First-principles data

Compound, Symmetry, Method, E_form [eV per atom]
ZrSeS, P3m1, r2SCAN+rVV10, -1.68